Computed values

With r2SCAN+D3(BJ), we obtain for a neutral gallium-on-copper antisite (Ga_Cu) in CaCu2Ga3 (space group #191) (36 atoms per supercell, pure elements as reference) (remark: doubtful: it includes the strain energy of another functional's geometry) a defect formation energy of 0.5 eV. With LDA, we obtain for a neutral platinum vacancy defect (Vac_Pt) (next to 4 Ni and 8 Pt) in Pt4NiAu (space group #123) (24 atoms per supercell, pure elements as reference) (remark: doubtful: it includes the strain energy of another functional's geometry) a defect formation energy of 1.8 eV. With rMS-RPBEl, we obtain for a neutral germanium vacancy defect (Vac_Ge) in Ir3Ge (space group #140) (32-atom simulation cell, Ir-rich chemical potentials) (remark: doubtful: it includes the strain energy of another functional's geometry) a defect formation energy of 3.1 eV. Calculations on a neutral Sr interstitial in Ba3SrPt3 (space group R-3) (28-atom cell, from the pure elements) with r2SCAN+rVV10+SOC (remark: doubtful: it includes the strain energy of another functional's geometry) yield a defect formation energy of -1.2 eV. Calculations on a neutral H interstitial in MnCr2Se4 (space group P-1) (28-atom cell, from the pure elements) with PBEsol yield a defect formation energy of 1.0 eV. Calculations on a neutral aluminum-on-titanium antisite (Al_Ti) (site 2 of 5) in Ti5Cu3Al2 (space group #156) (40 atoms per supercell, pure elements as reference) with MACE-MPA-0 (machine-learned potential) yield a defect formation energy of -1.1 eV. Calculations on neutral interstitial carbon (C_i) in W3Ge (space group #223) (32-atom simulation cell, W-rich chemical potentials) with PBEsol yield a defect formation energy of 3.7 eV. Calculations on a neutral antimony vacancy defect (Vac_Sb) (site 2 of 5) in Ga2Al4AsSb5 (space group #156) (36 atoms per supercell, pure elements as reference) with r²SCAN yield a defect formation energy of 3.7 eV. With r²SCAN, we obtain for a neutral Al vacancy (next to 9 Al and 3 Ga) in Ag3Ga2Al6 (space group R-3m) (44-atom cell, from the pure elements) (remark: doubtful) a defect formation energy of 0.5 eV. With PBEsol, we obtain for a neutral germanium-on-zinc antisite (Ge_Zn) in Au4ZnGe (space group #70) (36 atoms per supercell, pure elements as reference) a defect formation energy of 0.4 eV. With HSE06, we obtain for a neutral Pt vacancy in Zr3Pt4Sb4 (space group I-42m) (33-atom cell, from the pure elements) (remark: doubtful: it includes the strain energy of another functional's geometry) a defect formation energy of 2.9 eV. With PBEsol+D3(BJ), we obtain for a neutral He interstitial in Ag2AlAsS4 (space group P1) (32-atom cell, from the pure elements) (remark: doubtful: it includes the strain energy of another functional's geometry) a defect formation energy of 0.3 eV. Calculations on a neutral calcium-on-aluminum antisite (Ca_Al) in Ca2PtAl3 (space group #166) (24 atoms per supercell, pure elements as reference) with optB86b-vdW (remark: doubtful: it includes the strain energy of another functional's geometry) yield a defect formation energy of 1.7 eV. With HSE06, we obtain for a neutral tellurium vacancy defect (Vac_Te) (site 2 of 7) in Cd3Zn4Te7 (space group #1) (42 atoms per supercell, pure elements as reference) (remark: doubtful: it includes the strain energy of another functional's geometry) a defect formation energy of 2.8 eV. Calculations on a neutral scandium-on-indium antisite (Sc_In) (site 2 of 2) in YScIn2N4 (space group #12) (32 atoms per supercell, pure elements as reference) with LDA (remark: doubtful: it includes the strain energy of another functional's geometry) yield a defect formation energy of -4.3 eV. With r²SCAN, we obtain for a neutral Si-on-Ge antisite (site 2 of 3) in Sn3SiGe4 (space group Amm2) (32-atom cell, from the pure elements) a defect formation energy of 0.1 eV. With N12, we obtain for a neutral Co-on-Se antisite (next to 1 Co and 3 Cr) in InCr4CoSe8 (space group F-43m) (28-atom cell, from the pure elements) (remark: doubtful: it includes the strain energy of another functional's geometry) a defect formation energy of 3.9 eV. With r²SCAN, we obtain for a neutral tellurium self-interstitial (Te_i) in Zn4STe3 (space group #38) (32 atoms per supercell, pure elements as reference) a defect formation energy of 2.0 eV. With PBEsol, we obtain for a neutral W vacancy in W2MoCrN4 (space group P-6m2) (32-atom cell, from the pure elements) a defect formation energy of -0.1 eV. Calculations on a neutral sulfur vacancy defect (Vac_S) (site 6 of 9) in TiSn4S9Se (space group #1) (30 atoms per supercell, pure elements as reference) with MS1 (remark: doubtful: it includes the strain energy of another functional's geometry) yield a defect formation energy of 1.6 eV. Calculations on a neutral I vacancy in Tl6SI4 (space group P4/mnc) (44-atom cell, from the pure elements) with HSE06 (remark: doubtful: it includes the strain energy of another functional's geometry) yield a defect formation energy of 2.8 eV. With r2SCAN+D3(BJ), we obtain for a neutral arsenic vacancy defect (Vac_As) (site 4 of 7) in Ga8As7Sb (space group #6) (32 atoms per supercell, pure elements as reference) (remark: doubtful: it includes the strain energy of another functional's geometry) a defect formation energy of 3.6 eV. Calculations on a neutral Ga vacancy (7-fold site) in BaCo2Ga3 (space group Cmcm) (24-atom cell, from the pure elements) with r²SCAN (remark: doubtful) yield a defect formation energy of 1.5 eV. With HSE06, we obtain for a neutral ruthenium self-interstitial (Ru_i) in Ru5Al6 (space group #12) (33-atom simulation cell, Al-rich chemical potentials) (remark: doubtful: it includes the strain energy of another functional's geometry) a defect formation energy of 0.0 eV.